First-principles data

rev-vdW-DF2 run on SiBrCl3* → SiCl3* + Br* step on ZrSi2(021) with Si termination and axes c < a < b (remark: not checked against measurements) finished: reaction energy (each species adsorbed separately) = -1.82 eV
RPBE//r²SCAN+rVV10 run on hydroxylated rutile SnO2(110) with 4.7 terminal OH and 4.7 bridging OH per nm², reaction O-Sn(NMe2)3* + O → O-Sn(NMe2)2(NMeCH2)* + OH (hydrogen abstraction by a radical; following O-H* + Sn(NMe2)4 → O-Sn(NMe2)3* + HNMe2; the grafted Sn is bonded to one O and one OH of the surface), in-plane supercell area 1.29 nm² (remark: not checked against measurements; sensitive to the slab's thickness; the starting surface has a lower form) finished: reaction energy (from the separated reactants to the separated products) = -2.71 eV